RPBE ΔSCF on r2SCAN+rVV10 geometries run on adsorbate-free Cu (111) facet, F atom (bonded to C; one of 6 alike) of intact adsorbed hexafluoroacetylacetone (enol), coverage 1.14 per nm² (remark: not checked against measurements) finished: core-level F 1s binding-energy shift (relative to F bonded to C in gaseous Hhfac, 1.34 Å from its heavy neighbour, after adding the adsorbate-free surface's work function) = -2.51 eV
r2SCAN ΔSCF on r2SCAN+rVV10 geometries run on bare MgO(100), F atom (bonded to 5 Mg of the surface) of reacted CF2 (split into CO (with O from the slab, on Mg) and 2 × F (on Mg)), coverage 0.71 per nm² (remark: not checked against measurements; other products may be lower) finished: F 1s CLS vs. C-bonded F in gas-phase CF₂ = -5.24 eV, initial-state term of ΔEB(F 1s) relative to F attached to C in CF₂ gas = -3.33 eV, F 1s BE shift due to final-state effects, referenced to F bound to C in CF₂ vapor = -1.91 eV
HSE06 ΔSCF on r2SCAN+rVV10 geometries run on amorphous InGaZnO4 with 6.9 OH per nm², F atom (bonded to Mo, and to In of the surface; one of 2 alike) of intact adsorbed MoF6, coverage 0.86 per nm² (remark: not checked against measurements; one small patch, and a learned potential made the glass; the surface is metastable, as it has a lower form; at best metastable, as a reacted form is lower; a bond of the surface opens) finished: F 1s CLS vs. Mo-bonded F in gas-phase MoF₆ = -3.76 eV
r2SCAN ΔSCF run on α-quartz SiO₂ [P3₂21, trigonal], F_O–Fᵢ complex, charge 0, atom: F with 1 Si at 1.59 Å, part of the defect, the lower in binding energy of 2 such (remark: such values missed their lab check, which had only other elements) finished: F 1s core-level binding energy shift relative to substitutional F on the O site in charge state +1 = -4.09 eV, initial-state contribution to the F 1s core-level shift relative to substitutional F on the O site in charge state +1 = -4.24 eV, final-state relaxation contribution to the F 1s BE shift (reference: F on the O sublattice at charge +1) = 0.15 eV
RPBE ΔSCF on r2SCAN+rVV10 geometries run on bare Ru(0001), F atom (bonded to 3 Ru of the surface) of the adsorbed product of the step MoF6 → MoF5* + F*, coverage 0.99 per nm² (remark: not checked against measurements; the product may have lower forms) finished: F 1s core-level shift (CLS) from F bound to Mo in gas-phase MoF₆ after conversion to the vacuum scale by adding the adsorbate-free surface's work function = -4.80 eV
HSE06 ΔSCF on r2SCAN+rVV10 geometries run on a-Si₃N₄ with 4.3 NH₂/nm² and 4.3 NH/nm², F atom (bonded to W, and to Si of the surface) of intact adsorbed WF6, coverage 0.86 per nm² (remark: not checked against measurements; one small patch, and a learned potential made the glass; the surface is metastable, as it has a lower form; partly dissociated, with a bond stretched by over 18%) finished: F 1s CLS vs. W-bonded F in gas-phase WF₆ = -4.24 eV
PBEsol ΔSCF on r2SCAN+rVV10 geometries run on bare Si(100) slab with p(2×2) dimer buckling, F atom (in FS; bonded to S) of reacted SF4 (split into FS (on Si) and 3 × F (on Si)), coverage 0.85 per nm² (remark: not checked against measurements; other products may be lower; less sure, as electrons probably drifted into a level that the hole pulls down) finished: F 1s CLS w.r.t. site-averaged S-bound F in SF₄(g) = -4.00 eV
HSE06 ΔSCF on r2SCAN+rVV10 geometries run on surface-hydroxylated m-HfO₂(1̄11) (2.3 OH_t and 2.3 OH_br per nm²), F atom (in F4HMoO; bonded to Mo; one of 2 alike) of the adsorbed product of the step O-MoF5* + H2O → O-MoF4(OH)* + HF (earlier: MoF6 binds at O-H and loses F as HF), coverage 0.76 per nm² (remark: not checked against measurements; the product may have lower forms) finished: F 1s CLS vs. Mo-bonded F in gas-phase MoF₆ = -2.73 eV
r2SCAN ΔSCF on r2SCAN+rVV10 geometries run on pristine α-Al₂O₃(0001), F atom (bonded to Al of the surface) of reacted CF2 (split into CF (on Al and O) and F (on Al)), coverage 0.73 per nm² (remark: not checked against measurements; other products may be lower) finished: F 1s CLS vs. C-bonded F in gas-phase CF₂ = -5.82 eV, initial-state term of ΔEB(F 1s) relative to F attached to C in CF₂ gas = -4.72 eV, F 1s BE shift due to final-state effects, referenced to F bound to C in CF₂ vapor = -1.10 eV
PBEsol ΔSCF on r2SCAN geometries run on 4H-SiC, P_C–Fᵢ complex, 4H polytype, charge 0, on the C site with 4 Si at 1.88 to 1.90 Å, atom: F with 3 Si at 1.88 to 2.01 Å, 1 P at 2.25 Å and 5 C at 2.28 to 2.34 Å, part of the defect (remark: such values missed their lab check, which had only other elements) finished: F 1s core-level binding energy shift relative to substitutional F on the C site in charge state +1 = -2.37 eV
RPBE ΔSCF on r2SCAN+rVV10 geometries run on adsorbate-free Co (0001) facet, F atom (bonded to 3 Co of the surface; one of 2 alike) of reacted F2 (split into 2 × F (on Co)), coverage 1.19 per nm² (remark: not checked against measurements; other products may be lower) finished: ΔBE(F 1s) relative to F-bonded F in F₂ gas, after adding the adsorbate-free surface work function Φ = -8.13 eV
RPBE ΔSCF on r2SCAN+rVV10 geometries run on adsorbate-free Mo (110) facet, F atom (in F4Mo; bonded to Mo) of reacted MoF6 (split into F4Mo (on Mo) and 2 × F (on Mo)), coverage 0.89 per nm² (remark: not checked against measurements; other products may be lower) finished: F 1s core-level shift (CLS) from F bound to Mo in gas-phase MoF₆ after conversion to the vacuum scale by adding the adsorbate-free surface's work function = -4.58 eV
PBEsol ΔSCF on r2SCAN+rVV10 geometries run on clean RuAl(110), F atom (bonded to Al of the surface) of reacted CF2 (split into CF (on Ru) and F (on Al)), coverage 1.00 per nm² (remark: not checked against measurements; other products may be lower) finished: F 1s core-level shift (CLS) from F bound to C in gas-phase CF₂ after conversion to the vacuum scale by adding the adsorbate-free surface's work function = -6.49 eV
PBEsol ΔSCF on r2SCAN+rVV10 geometries run on bare Ir(111), F atom (bonded to Si; one of 2 alike) of intact adsorbed SiF2, coverage 0.98 per nm² (remark: not checked against measurements) finished: F 1s core-level shift (CLS) from F bound to Si in gas-phase SiF₂ after conversion to the vacuum scale by adding the adsorbate-free surface's work function = -2.58 eV
r2SCAN ΔSCF run on CaF2 [Fm-3m], O on F's site next to a vacancy of F, charge 0, atom: F with 4 Ca at 2.31 to 2.51 Å, 2.5 Å from the defect (remark: such values missed their lab check, which had only other elements) finished: ΔEB(F 1s) relative to the perfect crystal = 0.28 eV, F 1s BE shift due to initial-state effects, relative to the perfect lattice = 0.31 eV, ΔEB(F 1s) due to final-state effects (vs. the pristine host) = -0.03 eV
PBEsol ΔSCF on r2SCAN+rVV10 geometries run on clean AlN(101̄0), F atom (in F4W; bonded to W, and to Al of the surface; one of 2 alike) of reacted WF6 (split into F4W (on Al and N) and 2 × F (on Al)), coverage 1.08 per nm² (remark: not checked against measurements; other products may be lower) finished: F 1s CLS vs. W-bonded F in gas-phase WF₆ = -2.72 eV